{"compound": "rhombohedral ordered Cd₀.₈Hg₀.₂Se", "space_group": "No. 160", "method": "r2SCAN", "ΔE_f [eV per atom]": -0.6}
{"compound": "tetragonal RbK₂H₂F", "space_group": "No. 139", "method": "SevenNet-0 (machine-learned potential)", "ΔE_f [eV per atom]": -1.0}
{"compound": "Cu2AlBSe4", "space_group": "I-4", "method": "PET-MAD-S 1.6 (machine-learned potential)", "ΔE_f [eV per atom]": -0.5}
{"compound": "tetragonal Ta₅Ru₃", "space_group": "No. 123", "method": "HSE06", "remark": "doubtful: it includes the strain energy of another functional's geometry", "ΔE_f [eV per atom]": -0.4}
{"compound": "hexagonal Y₆CoBi₂", "space_group": "No. 189", "method": "PBEsol", "ΔE_f [eV per atom]": -0.5}
{"compound": "trigonal TlPtAsO₆", "space_group": "No. 149", "method": "LDA", "remark": "doubtful: it includes the strain energy of another functional's geometry", "ΔE_f [eV per atom]": -1.2}
{"compound": "monoclinic BaBi₂O₄", "space_group": "No. 12", "method": "PBEsol+D3", "remark": "doubtful: it includes the strain energy of another functional's geometry", "ΔE_f [eV per atom]": -1.8}
{"compound": "orthorhombic Tl₂S₂Te", "space_group": "No. 36", "method": "r2SCAN", "ΔE_f [eV per atom]": -0.3}
{"compound": "orthorhombic CsK₂Au₂", "space_group": "No. 36", "method": "r2SCAN", "ΔE_f [eV per atom]": -0.3}
{"compound": "Ba9BiAs2O3", "space_group": "P-3m1", "method": "MACE-MPA-0 (machine-learned potential)", "ΔE_f [eV per atom]": -1.5}
{"compound": "ScTiPt", "space_group": "P-62m", "method": "HSE06", "remark": "doubtful: it includes the strain energy of another functional's geometry", "ΔE_f [eV per atom]": -1.0}
{"compound": "trigonal Ca₆SbP₅", "space_group": "No. 157", "method": "HSE06", "remark": "doubtful: it includes the strain energy of another functional's geometry", "ΔE_f [eV per atom]": -1.1}
{"compound": "tetragonal CaYPt₂", "space_group": "No. 123", "method": "HSE06", "remark": "doubtful: it includes the strain energy of another functional's geometry", "ΔE_f [eV per atom]": -1.2}
{"compound": "RbLiCl2", "space_group": "Cmcm", "method": "r2SCAN+D4+SOC", "remark": "doubtful: it includes the strain energy of another functional's geometry", "ΔE_f [eV per atom]": -2.2}
{"compound": "hexagonal HfIrGe", "space_group": "No. 186", "method": "LDA", "remark": "doubtful: it includes the strain energy of another functional's geometry", "ΔE_f [eV per atom]": -0.8}
{"compound": "monoclinic CaNb₃O₈", "space_group": "No. 8", "method": "r2SCAN", "ΔE_f [eV per atom]": -3.0}